Q: What does HSE06 on r2SCAN geometries give for Nb-doped MgZnO2 (Pmc2₁), 6.25% Nb_Zn, 1.3×10²¹ cm⁻³ (long-range-ordered alloy, regularly spaced neutral dopants, constrained to the pristine r2SCAN cell, no SO coupling) (remark: not checked against measurements; unreliable, as the coarse k-mesh may polarize the carriers falsely)?
A: The VBM spin splitting (minority − majority) is 0.003 eV and the conduction-band-edge spin splitting ΔE_c (minority − majority) is 0.065 eV.